Computed values

Q: What does PBE give for monoclinic ZrPt3Si3Ge (space group Pm, #6) (pressurized to 8 GPa)?
A: The volume is 15.5 Å³ per atom.

Q: What does r²SCAN give for monoclinic AlB3N2Sb2 (space group Cm, #8)?
A: The volume is 13.1 Å³ per atom.

Task: estimate the PBEsol result for monoclinic Al4PAs2Sb (space group Pm, #6).
Answer: formation energy -0.35 eV per atom

Q: What does PBEsol give for monoclinic HfZrMo2O8 (space group P2/m, #10)?
A: The largest spin moment on one atom is 1.672 μB.

Task: estimate the PBE result for tetragonal Zr2CrB2 (space group P4/mbm, #127) (alternating spin-up and spin-down (100) planes).
Answer: density of states within about 0.2 eV of the Fermi level 0.713 states/eV per atom, largest spin moment on one atom 0.746 μB and energy relative to the ferromagnetic start 5.80 meV per Cr atom

Q: What does PBE give for orthorhombic Ag3Cu3Sn2 (space group Pmm2, #25)?
A: The lattice constant a is 4.610 Å, the lattice constant b is 5.885 Å, the lattice constant c is 5.058 Å, the density is 9.095 g/cm³, the mean distance to the nearest neighbour is 2.799 Å and the shortest distance from Sn to its first shell of neighbours is 2.816 Å.

Q: What does BLYP give for tetragonal CoZnTe2 (space group P-4m2, #115) (under biaxial strain of +1.5% in the (001) plane)?
A: The net magnetic moment is 0.00 μB per atom.

Task: estimate the PET-OMat-S (machine-learned potential) result for tetragonal Pt5InAl (space group P4/mmm, #123).
Answer: volume 16.7 Å³ per atom